Relaxed structures from a DFT study of SiH3Cl adsorbed on Si-terminated tetragonal WSi2(112) precovered with 14.5 Si per nm²

They can include metastable forms and reference structures, such as a clean host or a free molecule. Learned potentials proposed many of the starting structures, and made any amorphous part.

A slab (ClH3Si79W24), relaxed in rev-vdW-DF2 with the first 48 atoms held:
107
Lattice="12.8777 0 0 -3.2607 9.6582 0 0 0 27.5" pbc="T T F"
Si 3.079 3.092 6
Si 9.518 3.092 6
Si -0.154 6.311 6
Si 6.285 6.311 6
Si 3.051 9.531 6
Si 9.49 9.531 6
Si 5.51 2.3 6.67
Si 11.949 2.3 6.67
Si 2.276 5.519 6.67
Si 8.715 5.519 6.67
Si -0.957 8.739 6.67
Si 5.482 8.739 6.67
W 1.479 1.485 7.322
W 7.918 1.485 7.322
W 4.685 4.705 7.322
W 11.124 4.705 7.322
W 1.451 7.924 7.322
W 7.89 7.924 7.322
Si 3.887 0.671 7.973
Si 10.326 0.671 7.973
Si 0.654 3.89 7.973
Si 7.093 3.89 7.973
Si 3.86 7.109 7.973
Si 10.299 7.109 7.973
Si 3.085 3.098 8.643
Si 9.524 3.098 8.643
Si -0.148 6.317 8.643
Si 6.29 6.317 8.643
Si 3.057 9.537 8.643
Si 9.496 9.537 8.643
W 5.493 2.283 9.294
W 11.932 2.283 9.294
W 2.26 5.503 9.294
W 8.699 5.503 9.294
W -0.973 8.722 9.294
W 5.465 8.722 9.294
Si 1.462 1.468 9.946
Si 7.901 1.468 9.946
Si 4.668 4.688 9.946
Si 11.107 4.688 9.946
Si 1.435 7.907 9.946
Si 7.874 7.907 9.946
Si 3.893 0.676 10.616
Si 10.332 0.676 10.616
Si 0.66 3.896 10.616
Si 7.099 3.896 10.616
Si 3.866 7.115 10.616
Si 10.304 7.115 10.616
W 3.084 3.093 11.335
W 9.518 3.091 11.271
W -0.171 6.319 11.286
W 6.29 6.316 11.325
W 3.049 9.518 11.284
W 9.492 9.533 11.255
Si 5.502 2.265 11.88
Si 11.921 2.291 11.909
Si 2.257 5.497 11.935
Si 8.709 5.513 11.897
Si -1.011 8.723 11.917
Si 5.471 8.718 11.906
Si 1.454 1.463 12.622
Si 4.665 4.694 12.646
Si 7.94 8.005 12.552
Si 7.93 1.461 12.661
Si 11.097 4.703 12.664
Si 1.421 7.938 12.666
W 3.905 0.69 13.233
W 10.352 0.697 13.246
W 0.638 3.919 13.237
W 7.12 3.866 13.174
W 3.843 7.129 13.272
W 10.288 7.123 13.325
Si -0.246 6.333 13.838
Si 9.537 3.123 13.86
Si 6.285 6.206 13.915
Si 3.032 9.54 13.883
Si 2.956 2.974 13.978
Si -0.489 1.835 14.409
Si 5.446 2.482 14.463
Si 8.647 5.484 14.491
Si 5.39 9.014 14.48
Si -1.216 9.051 14.515
Si 1.972 5.941 14.552
Si 8.621 8.633 14.866
Si -0.639 4.065 15.606
Si 4.684 6.093 15.677
Si 4.615 0.383 15.788
Si 9.558 1.473 15.795
Si 7.659 3.221 15.773
Si 10.728 5.999 15.805
Si 3.871 3.865 16.049
Si 3.277 8.069 16.042
Si 7.056 7.162 16.095
Si 0.131 0.535 16.306
Si 1.578 4.54 16.516
Si -0.668 7.567 16.826
Si 2.382 0.167 16.906
Si 5.566 2.353 16.919
Si 8.537 5.335 16.906
Si 5.427 8.952 16.876
Si 11.499 2.259 17.041
Si 1.533 6.795 17.076
H 1.438 2.904 18.924
H 3.496 4.045 19.598
Si 2.487 3.02 19.978
Cl 3.441 1.182 20.117
H 1.876 3.328 21.297

A slab (ClH3Si79W24), relaxed in rev-vdW-DF2 with the first 48 atoms held:
107
Lattice="12.8777 0 0 -3.2607 9.6582 0 0 0 27.5" pbc="T T F"
Si 3.079 3.092 6
Si 9.518 3.092 6
Si -0.154 6.311 6
Si 6.285 6.311 6
Si 3.051 9.531 6
Si 9.49 9.531 6
Si 5.51 2.3 6.67
Si 11.949 2.3 6.67
Si 2.276 5.519 6.67
Si 8.715 5.519 6.67
Si -0.957 8.739 6.67
Si 5.482 8.739 6.67
W 1.479 1.485 7.322
W 7.918 1.485 7.322
W 4.685 4.705 7.322
W 11.124 4.705 7.322
W 1.451 7.924 7.322
W 7.89 7.924 7.322
Si 3.887 0.671 7.973
Si 10.326 0.671 7.973
Si 0.654 3.89 7.973
Si 7.093 3.89 7.973
Si 3.86 7.109 7.973
Si 10.299 7.109 7.973
Si 3.085 3.098 8.643
Si 9.524 3.098 8.643
Si -0.148 6.317 8.643
Si 6.29 6.317 8.643
Si 3.057 9.537 8.643
Si 9.496 9.537 8.643
W 5.493 2.283 9.294
W 11.932 2.283 9.294
W 2.26 5.503 9.294
W 8.699 5.503 9.294
W -0.973 8.722 9.294
W 5.465 8.722 9.294
Si 1.462 1.468 9.946
Si 7.901 1.468 9.946
Si 4.668 4.688 9.946
Si 11.107 4.688 9.946
Si 1.435 7.907 9.946
Si 7.874 7.907 9.946
Si 3.893 0.676 10.616
Si 10.332 0.676 10.616
Si 0.66 3.896 10.616
Si 7.099 3.896 10.616
Si 3.866 7.115 10.616
Si 10.304 7.115 10.616
W 9.487 9.531 11.236
W 3.085 3.093 11.331
W 9.516 3.084 11.258
W -0.157 6.323 11.275
W 6.28 6.318 11.335
W 3.045 9.515 11.306
Si 5.512 2.258 11.897
Si 11.926 2.279 11.914
Si 2.258 5.501 11.919
Si 8.715 5.508 11.89
Si -1.03 8.748 11.935
Si 5.47 8.713 11.921
Si 1.439 1.462 12.598
Si 4.695 4.712 12.627
Si 11.102 4.679 12.646
Si 7.953 7.995 12.566
Si 7.928 1.461 12.685
Si 1.423 7.933 12.678
W 10.365 0.702 13.232
W 0.648 3.91 13.199
W 7.142 3.874 13.187
W 10.32 7.097 13.245
W 3.871 0.709 13.259
W 3.834 7.117 13.323
Si 9.566 3.119 13.85
Si -0.207 6.251 13.814
Si 6.338 6.226 13.946
Si 3.018 9.521 13.929
Si 2.971 3.075 13.977
Si -0.499 1.837 14.468
Si 5.433 2.587 14.482
Si 8.744 5.501 14.486
Si -0.831 8.561 14.535
Si 5.388 9.056 14.488
Si 2.063 5.707 14.582
Si 8.84 8.758 14.77
Si 2.685 1.246 15.601
Si -0.473 4.123 15.653
Si 4.783 6.012 15.718
Si 9.669 1.469 15.801
Si 7.779 3.298 15.788
Si -2.034 6.094 15.836
Si 4.939 0.452 15.97
Si 7.205 7.251 16.036
Si 3.437 7.935 16.057
Si 3.804 3.85 16.174
Si 0.473 0.529 16.312
Si 1.587 4.731 16.827
Si 1.32 7.024 16.752
Si 5.698 2.518 16.943
Si 8.652 5.398 16.908
Si -0.879 8.038 16.891
Si 5.534 8.958 16.885
Si 11.704 2.219 16.981
H 3.203 1.273 18.679
Cl 2.073 9.073 19.424
Si 3.633 0.53 19.895
H -0.681 9.25 20.36
H 4.031 1.471 20.975

A slab (ClH3Si79W24), relaxed in rev-vdW-DF2 with the first 48 atoms held:
107
Lattice="12.8777 0 0 -3.2607 9.6582 0 0 0 27.5" pbc="T T F"
Si 3.079 3.092 6
Si 9.518 3.092 6
Si -0.154 6.311 6
Si 6.285 6.311 6
Si 3.051 9.531 6
Si 9.49 9.531 6
Si 5.51 2.3 6.67
Si 11.949 2.3 6.67
Si 2.276 5.519 6.67
Si 8.715 5.519 6.67
Si -0.957 8.739 6.67
Si 5.482 8.739 6.67
W 1.479 1.485 7.322
W 7.918 1.485 7.322
W 4.685 4.705 7.322
W 11.124 4.705 7.322
W 1.451 7.924 7.322
W 7.89 7.924 7.322
Si 3.887 0.671 7.973
Si 10.326 0.671 7.973
Si 0.654 3.89 7.973
Si 7.093 3.89 7.973
Si 3.86 7.109 7.973
Si 10.299 7.109 7.973
Si 3.085 3.098 8.643
Si 9.524 3.098 8.643
Si -0.148 6.317 8.643
Si 6.29 6.317 8.643
Si 3.057 9.537 8.643
Si 9.496 9.537 8.643
W 5.493 2.283 9.294
W 11.932 2.283 9.294
W 2.26 5.503 9.294
W 8.699 5.503 9.294
W -0.973 8.722 9.294
W 5.465 8.722 9.294
Si 1.462 1.468 9.946
Si 7.901 1.468 9.946
Si 4.668 4.688 9.946
Si 11.107 4.688 9.946
Si 1.435 7.907 9.946
Si 7.874 7.907 9.946
Si 3.893 0.676 10.616
Si 10.332 0.676 10.616
Si 0.66 3.896 10.616
Si 7.099 3.896 10.616
Si 3.866 7.115 10.616
Si 10.304 7.115 10.616
W 9.487 9.531 11.236
W 3.085 3.093 11.33
W 9.516 3.084 11.258
W -0.157 6.323 11.276
W 6.28 6.318 11.335
W 3.044 9.515 11.306
Si 5.512 2.258 11.897
Si 11.925 2.279 11.915
Si 2.258 5.501 11.919
Si 8.715 5.508 11.89
Si -1.03 8.748 11.934
Si 5.47 8.713 11.921
Si 1.438 1.462 12.597
Si 4.695 4.712 12.627
Si 11.102 4.679 12.646
Si 7.953 7.994 12.566
Si 7.928 1.461 12.685
Si 1.423 7.933 12.678
W 10.365 0.701 13.232
W 0.648 3.91 13.199
W 7.142 3.874 13.187
W 10.32 7.097 13.244
W 3.87 0.709 13.259
W 3.834 7.117 13.323
Si 9.566 3.119 13.849
Si -0.206 6.251 13.815
Si 6.337 6.227 13.946
Si 3.017 9.521 13.931
Si 2.971 3.075 13.976
Si -0.499 1.838 14.468
Si 5.433 2.588 14.483
Si 8.744 5.5 14.486
Si -0.833 8.563 14.534
Si 5.387 9.057 14.488
Si 2.064 5.702 14.582
Si 8.84 8.758 14.77
Si 2.686 1.246 15.602
Si -0.471 4.122 15.654
Si 4.785 6.012 15.718
Si 9.668 1.469 15.801
Si 7.779 3.298 15.788
Si -2.034 6.093 15.836
Si 4.94 0.453 15.973
Si 7.204 7.251 16.036
Si 3.437 7.933 16.055
Si 3.805 3.85 16.172
Si 0.475 0.53 16.312
Si 1.589 4.729 16.83
Si 1.322 7.022 16.755
Si 5.698 2.52 16.944
Si 8.652 5.398 16.908
Si -0.878 8.039 16.889
Si 5.531 8.957 16.886
Si 11.704 2.217 16.98
H 3.201 1.252 18.689
Cl 2.086 9.066 19.417
Si 3.642 0.508 19.9
H -0.662 9.218 20.366
H 4.039 1.449 20.98

A slab (ClH3Si79W24), relaxed in rev-vdW-DF2 with the first 48 atoms held:
107
Lattice="12.8777 0 0 -3.2607 9.6582 0 0 0 27.5" pbc="T T F"
Si 3.079 3.092 6
Si 9.518 3.092 6
Si -0.154 6.311 6
Si 6.285 6.311 6
Si 3.051 9.531 6
Si 9.49 9.531 6
Si 5.51 2.3 6.67
Si 11.949 2.3 6.67
Si 2.276 5.519 6.67
Si 8.715 5.519 6.67
Si -0.957 8.739 6.67
Si 5.482 8.739 6.67
W 1.479 1.485 7.322
W 7.918 1.485 7.322
W 4.685 4.705 7.322
W 11.124 4.705 7.322
W 1.451 7.924 7.322
W 7.89 7.924 7.322
Si 3.887 0.671 7.973
Si 10.326 0.671 7.973
Si 0.654 3.89 7.973
Si 7.093 3.89 7.973
Si 3.86 7.109 7.973
Si 10.299 7.109 7.973
Si 3.085 3.098 8.643
Si 9.524 3.098 8.643
Si -0.148 6.317 8.643
Si 6.29 6.317 8.643
Si 3.057 9.537 8.643
Si 9.496 9.537 8.643
W 5.493 2.283 9.294
W 11.932 2.283 9.294
W 2.26 5.503 9.294
W 8.699 5.503 9.294
W -0.973 8.722 9.294
W 5.465 8.722 9.294
Si 1.462 1.468 9.946
Si 7.901 1.468 9.946
Si 4.668 4.688 9.946
Si 11.107 4.688 9.946
Si 1.435 7.907 9.946
Si 7.874 7.907 9.946
Si 3.893 0.676 10.616
Si 10.332 0.676 10.616
Si 0.66 3.896 10.616
Si 7.099 3.896 10.616
Si 3.866 7.115 10.616
Si 10.304 7.115 10.616
W 9.487 9.532 11.237
W 3.085 3.093 11.332
W 9.516 3.084 11.258
W -0.157 6.323 11.274
W 6.281 6.318 11.335
W 3.044 9.515 11.305
Si 5.512 2.258 11.897
Si 11.926 2.279 11.915
Si 2.258 5.501 11.918
Si 8.715 5.509 11.89
Si -1.03 8.748 11.934
Si 5.47 8.713 11.921
Si 1.438 1.462 12.598
Si 4.695 4.712 12.626
Si 11.102 4.68 12.646
Si 7.953 7.995 12.566
Si 7.927 1.461 12.683
Si 1.422 7.932 12.677
W 10.363 0.702 13.231
W 0.649 3.91 13.201
W 7.142 3.875 13.187
W 10.32 7.097 13.245
W 3.87 0.709 13.258
W 3.834 7.117 13.319
Si 9.565 3.119 13.849
Si -0.206 6.251 13.812
Si 6.337 6.227 13.946
Si 3.015 9.52 13.931
Si 2.971 3.07 13.979
Si -0.501 1.835 14.467
Si 5.435 2.587 14.483
Si 8.745 5.499 14.486
Si -0.828 8.562 14.533
Si 5.384 9.06 14.488
Si 2.063 5.71 14.581
Si 8.839 8.76 14.769
Si 2.681 1.244 15.607
Si -0.478 4.116 15.654
Si 4.778 6.012 15.714
Si 9.668 1.468 15.8
Si 7.778 3.298 15.788
Si -2.035 6.092 15.838
Si 4.936 0.457 15.972
Si 7.204 7.252 16.035
Si 3.431 7.932 16.058
Si 3.807 3.849 16.173
Si 0.47 0.531 16.312
Si 1.316 7.004 16.741
Si 1.588 4.714 16.823
Si 5.699 2.52 16.947
Si 8.651 5.399 16.908
Si -0.873 8.04 16.888
Si 5.531 8.957 16.884
Si 11.701 2.213 16.986
H 1.521 9.532 18.973
Cl 2.574 1.758 19.283
Si 3.832 0.29 20.043
H -0.261 8.799 20.483
H 4.571 0.889 21.186

A slab (ClH3Si79W24), relaxed in rev-vdW-DF2 with the first 48 atoms held:
107
Lattice="12.8777 0 0 -3.2607 9.6582 0 0 0 27.5" pbc="T T F"
Si 3.079 3.092 6
Si 9.518 3.092 6
Si -0.154 6.311 6
Si 6.285 6.311 6
Si 3.051 9.531 6
Si 9.49 9.531 6
Si 5.51 2.3 6.67
Si 11.949 2.3 6.67
Si 2.276 5.519 6.67
Si 8.715 5.519 6.67
Si -0.957 8.739 6.67
Si 5.482 8.739 6.67
W 1.479 1.485 7.322
W 7.918 1.485 7.322
W 4.685 4.705 7.322
W 11.124 4.705 7.322
W 1.451 7.924 7.322
W 7.89 7.924 7.322
Si 3.887 0.671 7.973
Si 10.326 0.671 7.973
Si 0.654 3.89 7.973
Si 7.093 3.89 7.973
Si 3.86 7.109 7.973
Si 10.299 7.109 7.973
Si 3.085 3.098 8.643
Si 9.524 3.098 8.643
Si -0.148 6.317 8.643
Si 6.29 6.317 8.643
Si 3.057 9.537 8.643
Si 9.496 9.537 8.643
W 5.493 2.283 9.294
W 11.932 2.283 9.294
W 2.26 5.503 9.294
W 8.699 5.503 9.294
W -0.973 8.722 9.294
W 5.465 8.722 9.294
Si 1.462 1.468 9.946
Si 7.901 1.468 9.946
Si 4.668 4.688 9.946
Si 11.107 4.688 9.946
Si 1.435 7.907 9.946
Si 7.874 7.907 9.946
Si 3.893 0.676 10.616
Si 10.332 0.676 10.616
Si 0.66 3.896 10.616
Si 7.099 3.896 10.616
Si 3.866 7.115 10.616
Si 10.304 7.115 10.616
W 9.49 9.536 11.229
W 3.085 3.095 11.301
W 9.512 3.077 11.255
W -0.151 6.332 11.319
W 6.285 6.315 11.32
W 3.041 9.513 11.319
Si 5.5 2.255 11.9
Si 11.919 2.276 11.905
Si 2.264 5.505 11.916
Si 8.717 5.494 11.885
Si -1.016 8.74 11.945
Si 5.468 8.712 11.919
Si 7.952 7.998 12.548
Si 1.447 1.493 12.573
Si 4.69 4.695 12.631
Si 7.913 1.452 12.699
Si 11.099 4.668 12.653
Si 1.438 7.951 12.693
W 10.361 0.695 13.229
W 0.657 3.92 13.183
W 7.133 3.871 13.193
W 10.299 7.088 13.231
W 3.857 0.727 13.273
W 3.864 7.102 13.321
Si 9.563 3.111 13.844
Si 6.341 6.249 13.91
Si -0.199 6.254 13.884
Si 2.973 3.103 13.978
Si 2.96 9.502 14.013
Si -0.516 1.908 14.439
Si 5.417 2.574 14.497
Si 2.241 5.537 14.531
Si 8.69 5.521 14.466
Si -1.188 8.867 14.483
Si 5.362 9.066 14.482
Si 8.796 8.714 14.764
Si 2.73 1.374 15.695
Si -0.356 4.147 15.689
Si 4.885 5.955 15.736
Si 9.713 1.459 15.794
Si 7.787 3.274 15.792
Si 10.846 5.931 15.752
Si 7.231 7.235 16.04
Si -0.177 7.448 16.042
Si 3.577 7.849 16.062
Si 4.837 0.344 16.189
Si 0.478 0.59 16.151
Si 3.768 3.887 16.307
Si 1.696 5.148 16.816
Si 5.674 2.49 16.927
Si 8.671 5.388 16.889
Si 5.604 8.942 16.878
Si 11.751 2.24 16.989
Si 1.694 7.581 17.494
H 9.513 7.962 18.602
H -1.106 8.905 18.69
Si -2.095 8.025 19.376
Cl -1.292 6.112 19.466
H -2.337 8.487 20.768
